First-principles data

With G0W0@ωB97X-D3(BJ)//ωB97X-D3(BJ), we obtain for gaseous InMe(NH3) (name: ammine(methyl)indium) (remark: not checked against measurements) a binding energy of occupied level 8 (counted from the highest, with levels of like energy grouped) of 23.1 eV and a binding energy of occupied level 9 (counted from the highest, with levels of like energy grouped) of 28.5 eV. With G0W0@ωB97X-D3(BJ)//ωB97X-D3(BJ), we obtain for gaseous GaH(NMe2)2 (name: bis(dimethylamido)hydridogallium) (remark: not checked against measurements) a binding energy of occupied level 8 (counted from the highest, with levels of like energy grouped) of 14.8 eV, a binding energy of occupied level 9 (counted from the highest, with levels of like energy grouped) of 15.1 eV, a binding energy of occupied level 10 (counted from the highest, with levels of like energy grouped) of 15.3 eV, a binding energy of occupied level 11 (counted from the highest, with levels of like energy grouped) of 15.6 eV, a binding energy of occupied level 12 (counted from the highest, with levels of like energy grouped) of 16.6 eV and a binding energy of occupied level 13 (counted from the highest, with levels of like energy grouped) of 20.0 eV. With G0W0@ωB97X-D3(BJ)//ωB97X-D3(BJ), we obtain for gaseous SbCl2(NHtBu) (name: (tert-butylamido)dichloroantimony) (remark: not checked against measurements) a binding energy of occupied level 8 (counted from the highest, with levels of like energy grouped) of 12.6 eV, a binding energy of occupied level 9 (counted from the highest, with levels of like energy grouped) of 13.0 eV, a binding energy of occupied level 10 (counted from the highest, with levels of like energy grouped) of 13.4 eV, a binding energy of occupied level 11 (counted from the highest, with levels of like energy grouped) of 13.5 eV, a binding energy of occupied level 12 (counted from the highest, with levels of like energy grouped) of 13.8 eV and a binding energy of occupied level 13 (counted from the highest, with levels of like energy grouped) of 14.2 eV. Calculations on gaseous SnCl2(OH2) (name: aquadichlorotin) with G0W0@ωB97X-D3(BJ)//ωB97X-D3(BJ) (remark: not checked against measurements) yield a binding energy of occupied level 8 (counted from the highest, with levels of like energy grouped) of 15.9 eV, a binding energy of occupied level 9 (counted from the highest, with levels of like energy grouped) of 17.0 eV, a binding energy of occupied level 10 (counted from the highest, with levels of like energy grouped) of 20.4 eV, a binding energy of occupied level 11 (counted from the highest, with levels of like energy grouped) of 24.2 eV and a binding energy of occupied level 12 (counted from the highest, with levels of like energy grouped) of 34.0 eV. Calculations on gaseous Ga(NCO) (name: (isocyanato)gallium) with G0W0@ωB97X-D3(BJ)//ωB97X-D3(BJ) (remark: not checked against measurements) yield a binding energy of occupied level 8 (counted from the highest, with levels of like energy grouped) of 33.3 eV. Calculations on gaseous SnCl2(NCMe) (name: (acetonitrile)dichlorotin) with G0W0@ωB97X-D3(BJ)//ωB97X-D3(BJ) (remark: not checked against measurements) yield a binding energy of occupied level 8 (counted from the highest, with levels of like energy grouped) of 14.4 eV, a binding energy of occupied level 9 (counted from the highest, with levels of like energy grouped) of 15.9 eV, a binding energy of occupied level 10 (counted from the highest, with levels of like energy grouped) of 16.7 eV, a binding energy of occupied level 11 (counted from the highest, with levels of like energy grouped) of 18.0 eV, a binding energy of occupied level 12 (counted from the highest, with levels of like energy grouped) of 23.7 eV and a binding energy of occupied level 13 (counted from the highest, with levels of like energy grouped) of 24.2 eV.